cubic diamond (carbon) by GW (G₀W₀@PBE) -> calculated band gap 5.46 eV [expt.: band gap 5.4 eV (diamond, 300 K)]
tetragonal Ti₄MoCo₃ in P4/mmm, (110) face, 8.5 Å film by PET-OMat-S (machine-learned potential) -> surface energy 1.89 J/m²
tetragonal Cd₂OTe in I4̄2d, (110) face, 6.1 Å film by r2SCAN+rVV10 -> surface energy 0.58 J/m²
trigonal Mn₆CN₂ in P3̄1m, sulfur dopant on a nitrogen site, 1 in 6 by HSE06 hybrid DFT (remark: doubtful: it includes the strain energy of another functional's geometry) -> substitution energy 0.27 eV
monoclinic RbGeF₂Cl in P2₁/m, tellurium dopant on a chlorine site, 1 in 6 by r2SCAN meta-GGA -> lattice constant a 5.270 Å, lattice constant b 6.065 Å, lattice constant c 7.751 Å, mean distance from the doped site to its nearest neighbour 2.715 Å, change in volume per atom 1.533 %
hexagonal BaHfAs₂ in P6₃/mmc, neutral hafnium self-interstitial, 32-atom cell, from the pure elements by HSE06 hybrid DFT (remark: doubtful: it includes the strain energy of another functional's geometry) -> formation energy 2.04 eV
orthorhombic TlPbBr₃ in Cmcm, selenium dopant on a bromine site (2-fold site), 1 in 18 by BLYP -> net spin moment of the cell 1 μB, largest spin moment on one atom 0.796 μB
Y2IrNiAl in Imm2 by DFT (PBEsol) -> density of states within about 0.4 eV of the Fermi level 0.741 states/eV per atom, shear modulus (Hill average) 40.90 GPa, Young's modulus (Hill average) 109.8 GPa, Poisson's ratio (Hill average) 0.342
tetragonal Nb₃ZnMgIn in I4/mmm by r2SCAN meta-GGA -> density 7.479 g/cm³, mean distance to the nearest neighbour 2.830 Å, lattice constant a 4.047 Å, lattice constant c 26.21 Å, mean distance from In to its 12 nearest neighbours 3.000 Å, mean distance from Mg to its 12 nearest neighbours 3.000 Å
Ba2Ag4SnGe3 in P-4m2 by HSE12 -> density of states within about 0.4 eV of the Fermi level 0.400 states/eV per atom
Hf5Rh4Cu in P4/mmm, (110) surface, 6.9 Å film by r2SCAN meta-GGA -> surface energy 1.68 J/m²
ZrTi4NbN6 in P3m1, neutral Ti vacancy (site 3 of 4), 48-atom cell, from the pure elements by PET-OMat-S (machine-learned potential) (remark: doubtful: the cells may differ in a second way, such as a distortion that only some of them made, so their differences needn't come from the stated change) -> formation energy 3.19 eV
tetragonal RbNaS in P4/nmm, (100) face, 7.0 Å film by DFT (PBEsol) -> ionization potential 3.67 eV
Lu2ScHfN4 in Cmmm by DFT (PBEsol) -> density of states within about 0.4 eV of the Fermi level 0.152 states/eV per atom, energy of mixing from Sc3HfN4 and Lu3HfN4 in the Cmmm structure 27.40 meV/atom
MgZnBi, neutral zinc monovacancy in a sheet, 24-atom cell by WC -> calculated gap between filled and empty levels 0.000 eV
Zr4CO in P2/m by HSE06 hybrid DFT -> elastic Debye temperature 437.1 K
rhombohedral Ba₈RhAu₄ in R3̄m, neutral rhodium-on-gold antisite defect (site 1 of 2), 26-atom cell, from the pure elements by r2SCAN meta-GGA -> formation energy 1.86 eV
In2Ga2As3Sb in Pmm2, Zn substituting for Ga (next to 4 As), 1 in 8 by HSE06 hybrid DFT -> calculated widest gap near the Fermi level 0.403 eV, calculated gap between filled and empty levels 0.000 eV
rhombohedral Cs₃RhF₆ in R3̄, rubidium dopant on a cesium site (site 1 of 2), 1 in 9 by DFT (PBEsol) -> lattice constant a 6.704 Å, lattice constant c 15.68 Å, mean distance from the doped site to its 6 nearest neighbours 2.681 Å, change in volume per atom -2.165 %
triclinic Re₂S₃Se in P1̄ by MACE-MPA-0+D3(BJ) (machine-learned potential) -> lowest optical phonon at the zone centre (negative if imaginary) 98.79 cm⁻¹
trigonal TiMo₃Se₂Te₆ in P3m1 by HSE06 hybrid DFT -> density of states within about 0.4 eV of the Fermi level 0.128 states/eV per atom
orthorhombic Fe₄Co in Fmmm, (010) face, 7.9 Å film by HSEsol -> calculated band gap 0.00 eV
rhombohedral CaGeO₃ (calcium metagermanate) in R3̄, neutral calcium monovacancy, 40-atom cell by r2SCAN meta-GGA -> mean outward shift of the defect site's first shell of neighbours 0.018 Å, largest shift of a host atom 0.383 Å
triclinic CdHg₅SeTe₅ in P1 by HSE06 hybrid DFT -> calculated gap between filled and empty levels 0.096 eV